Simulation summary

ωB97M-V//ωB97X-D3(BJ) gives the gas-phase ion-pair formation e⁻ + Ni(NH2)2 → Ni(NH2)⁺ + NH2⁻ + e⁻ (remark: not checked against measurements) a thermochemical threshold energy at 0 K of 10.20 eV.
r2SCAN-D4//ωB97X-D3(BJ) gives O⁻ production by DEA to gas-phase AsOF with AsF as the neutral fragment (remark: not checked against measurements) a thermochemical threshold energy at 0 K of 4.04 eV.
r2SCAN-D4//ωB97X-D3(BJ) gives the gas-phase ion-pair formation e⁻ + AlBr2 → AlBr⁺ + Br⁻ + e⁻ (remark: not checked against measurements) a thermochemical threshold energy at 0 K of 8.19 eV.
PBE0-D3(BJ)//ωB97X-D3(BJ) gives the gas-phase dissociative ionization e⁻ + InMe(dmp) → In(dmp) + CH3⁺ + 2 e⁻ (dmp: 3-dimethylaminopropyl) (remark: not checked against measurements) a thermochemical threshold energy at 0 K of 11.25 eV.
B2GP-PLYP-D3(BJ)//ωB97X-D3(BJ) predicts that the gas-phase dissociative ionization e⁻ + thiophene → C4H3S⁺ (SMILES [c]1ccsc1) + H + 2 e⁻ (remark: not checked against measurements; a ground state's spin is unsure) has a thermochemical threshold energy at 0 K of 13.55 eV.
ωB97M-V//ωB97X-D3(BJ) gives the gas-phase dissociative ionization e⁻ + Cu(vtms) → Cu⁺ + SiMe3(vinyl) + 2 e⁻ (vtms: vinyltrimethylsilane) (remark: not checked against measurements) a thermochemical threshold energy at 0 K of 8.07 eV.
r2SCAN-D4//ωB97X-D3(BJ) gives Br atom elimination from CuClBr upon gas-phase electron capture to leave the CuCl⁻ anion (remark: not checked against measurements; the double hybrid and the other functionals disagree) a thermochemical threshold energy at 0 K of 1.22 eV.
CCSD(T)//ωB97X-D3(BJ) gives F atom elimination from SbF2Br upon gas-phase electron capture to leave the SbFBr⁻ anion (remark: not checked against measurements; a ground state's spin is unsure) a thermochemical threshold energy at 0 K of 3.09 eV.
PBE0-D3(BJ)//ωB97X-D3(BJ) gives the gas-phase reaction e + Co(CO)2(NO)(N2) → N2⁺ + Co(CO)2(NO) + 2e (remark: not checked against measurements) a thermochemical threshold energy at 0 K of 16.30 eV.
ωB97M-V//ωB97X-D3(BJ) gives the gas-phase ion-pair formation e⁻ + Ti(vinyl)Cl3 → Ti(vinyl)Cl2⁺ + Cl⁻ + e⁻ (remark: not checked against measurements) a thermochemical threshold energy at 0 K of 8.24 eV.
PBE0-D3(BJ)//ωB97X-D3(BJ) gives the gas-phase dissociative electron attachment e⁻ + TiCp(NH2)3 → TiCp(NH2)2 + NH2⁻ (remark: not checked against measurements) a thermochemical threshold energy at 0 K of 2.51 eV.
r2SCAN-D4//ωB97X-D3(BJ) gives the gas-phase dissociative electron attachment e⁻ + CuCp(CNMe) → Cu(CNMe) + Cp⁻ (CNMe: methyl isocyanide) (remark: not checked against measurements) a thermochemical threshold energy at 0 K of 2.10 eV.
ωB97M-V//ωB97X-D3(BJ) gives the gas-phase dissociative electron attachment e⁻ + Ru(EtCp)Et(CO) → RuEt(CO) + EtCp⁻ (remark: not checked against measurements) a thermochemical threshold energy at 0 K of 2.45 eV.
B2GP-PLYP-D3(BJ)//ωB97X-D3(BJ) predicts that the gas-phase dissociative electron attachment e⁻ + HfCl2(OiPr) → HfCl(OiPr)⁻ + Cl (remark: not checked against measurements) has a thermochemical threshold energy at 0 K of 4.42 eV.
PBE0-D3(BJ)//ωB97X-D3(BJ) predicts that the gas-phase dissociative ionization e⁻ + AsH2Me → AsH2 + CH3⁺ + 2 e⁻ (remark: not checked against measurements) has a thermochemical threshold energy at 0 K of 12.61 eV.
ωB97M-V//ωB97X-D3(BJ) predicts that ion-pair production in the gas phase (e + MnH(CO) → Mn(CO)⁺ + H⁻ + e) (remark: not checked against measurements) has a thermochemical threshold energy at 0 K of 8.50 eV.
CCSD(T)//ωB97X-D3(BJ) gives the gas-phase dissociative ionization e⁻ + SiH3(CH2Ph) → SiH2(CH2Ph) + H⁺ + 2 e⁻ (remark: not checked against measurements) a thermochemical threshold energy at 0 K of 17.52 eV.
B2GP-PLYP-D3(BJ)//ωB97X-D3(BJ) gives the gas-phase dissociative ionization e⁻ + Hthd → (CH3)2CC(OH)CHC(O)C(CH3)3 + CH3⁺ + 2 e⁻ (parent molecule: 2,2,6,6-tetramethyl-3,5-heptanedione (enol)) (remark: this method's mean absolute error is over its lab check's limit) a thermochemical threshold energy at 0 K of 12.88 eV.
ωB97M-V//ωB97X-D3(BJ) gives Br atom elimination from PtBr(CO)2 upon gas-phase electron capture to leave the Pt(CO)2⁻ anion (remark: not checked against measurements) a thermochemical threshold energy at 0 K of 0.78 eV.
CCSD(T)//ωB97X-D3(BJ) predicts that the gas-phase dissociative electron attachment e⁻ + GeMeF3 → GeF3 + CH3⁻ (remark: not checked against measurements) has a thermochemical threshold energy at 0 K of 3.72 eV.
B2GP-PLYP-D3(BJ)//ωB97X-D3(BJ) gives the gas-phase dissociative electron attachment e⁻ + SiMe2(OSiMe3)2 → (CH3)3SiOSi(CH3)2OSi(CH2)(CH3)2⁻ + H (parent molecule: octamethyltrisiloxane) (remark: not checked against measurements) a thermochemical threshold energy at 0 K of 2.93 eV.
B2GP-PLYP-D3(BJ)//ωB97X-D3(BJ) gives the gas-phase dissociative electron attachment e⁻ + GeMeF3 → GeF3⁻ + CH3 (remark: not checked against measurements) a thermochemical threshold energy at 0 K of -0.08 eV.
B2GP-PLYP-D3(BJ)//ωB97X-D3(BJ) predicts that the gas-phase dissociative electron attachment e⁻ + SiH3Ph → SiH3⁻ + Ph (remark: not checked against measurements) has a thermochemical threshold energy at 0 K of 2.92 eV.
CCSD(T)//ωB97X-D3(BJ) predicts that the gas-phase dissociative electron attachment e⁻ + MgCl(OH) → MgCl⁻ + OH (remark: not checked against measurements) has a thermochemical threshold energy at 0 K of 3.13 eV.